Within r2SCAN+rVV10, (C6H16O2N2)(HI2O6)(IO3) (P21) is found to have a density of 3.00 g/cm³, an energy above competing phases of 419 meV/atom and a cohesive energy of 3.82 eV/atom.
Within r2SCAN+U+rVV10, ZnMn3O7·3H2O (R-3) is found to have a density of 3.94 g/cm³ and an energy above competing phases of -2 meV/atom. In experiments on it, the density is 4 g/cm³ (chalcophanite).
CoPt2Ti (P4/mmm) was studied in r²SCAN, where its density equals 14.71 g/cm³, its energy above competing phases equals -21 meV/atom, its cohesive energy equals 5.95 eV/atom and its states at Fermi level equals 0.25 per eV per atom.
Within r2SCAN+rVV10, In2AlSb3 (Imm2) is found to have a density of 5.27 g/cm³, an energy above competing phases of 2 meV/atom and a cohesive energy of 3.12 eV/atom.
Within r²SCAN, KIO2F2 (Pca21) is found to have a density of 3.74 g/cm³, an energy above competing phases of -41 meV/atom and a cohesive energy of 3.14 eV/atom.
Cd4Ho (Imma) was studied in r²SCAN, where its density equals 8.91 g/cm³, its energy above competing phases equals 22 meV/atom and its states at Fermi level equals 0.55 per eV per atom.
rock salt yttrium nitride (Fm-3m) was studied in r²SCAN, where its density equals 5.83 g/cm³, its energy above competing phases equals -334 meV/atom and its cohesive energy equals 6.41 eV/atom. As measured, it has a density of 5.9 g/cm³ and a cohesive energy of 1197 kJ/mol (heats of formation).
ordered K0.8Na0.2Cl (R-3m) was studied in r2SCAN+rVV10, where its density equals 2.08 g/cm³, its energy above competing phases equals 12 meV/atom and its cohesive energy equals 3.39 eV/atom.
Ru4Al3Ge (Pmmm) was studied in r²SCAN, where its density equals 8.72 g/cm³, its energy above competing phases equals 1 meV/atom, its cohesive energy equals 5.61 eV/atom and its states at Fermi level equals 0.67 per eV per atom.
Sc2Si4Ti3 (P21/c) was studied in r²SCAN, where its density equals 3.88 g/cm³, its energy above competing phases equals -33 meV/atom, its cohesive energy equals 5.40 eV/atom and its states at Fermi level equals 0.70 per eV per atom.
reedmergnerite (BNaO8Si3) was studied in r2SCAN+rVV10, where its density equals 2.82 g/cm³, its energy above competing phases equals 0 meV/atom and its cohesive energy equals 6.34 eV/atom. In the lab, it shows a density of 2.776 g/cm³ (reedmergnerite).
Li3Cr4O8 (R-3m) was studied in r2SCAN+U, where its density equals 4.24 g/cm³ and its energy above competing phases equals 40 meV/atom.